Simulation summary

We ran r2SCAN+D3(BJ)-ATM on a Mo-on-Ta substitution (Mo(Ta)) in calcium pyrotantalate (C2/m, monoclinic) (1-in-6 replacement) and found that its net spin magnetisation per cell is 1 μ_B.
When a neutral Ru-on-Co antisite (Ru(Co)) (14-fold site) in Ru2Co3Al5 (P4/mmm, tetragonal) (supercell of 40 atoms) is calculated with DFT-r2SCAN, the avg. 1NN radial relaxation around the defect (+ outward, − inward) is 0.019 Å and the maximum change in position of a host atom is 0.048 Å.
When Ta2Se3S3 (Pm) is calculated with r2SCAN+rVV10, the average DOS within approximately ±0.4 eV of the Fermi level is 0.174 states/eV per atom.
We ran DFT-HSE06 on an Au-on-Cu substitution (Au(Cu)) in Ca4Cu (Pm-3m, cubic) (1-in-8 replacement) (remark: doubtful: it includes the strain energy of another functional's geometry) and found that its substitutional energy is -1.49 eV.